Calculated properties

Formula  Space group  Method  net spin moment [Bohr magnetons per atom]  measured
K3VF6  C2/m  r²SCAN+U  0.2  -
RbSn2MoF8  P-1  r²SCAN+U  0.0  -
CoSn2F6·6H2O  P-1  r²SCAN+U+rVV10  0.1  -
GdHPo  P-6m2  r²SCAN  0.0  -
CoRh6Pt2  C2/m  r²SCAN  0.0  -
ScTiZnAl  I-4m2  r²SCAN  0.0  -
KPdAlF6  P312  r²SCAN  0.0  -
UHfTe4  P2/m  r²SCAN+rVV10  0.0  -
AgRuCl4  P-1  r²SCAN+rVV10  0.0  -
CaTi2O4-type Fe3O4  -  r²SCAN+U  0.0  Fe3O4 (inverse spinel, Fd-3m): saturation moment per atom = 0.586 μB (low temperature)
Sr2TiRuO6  Fm-3m  r²SCAN  0.2  -
Fe6SnSi  P4/mmm  r²SCAN  1.9  -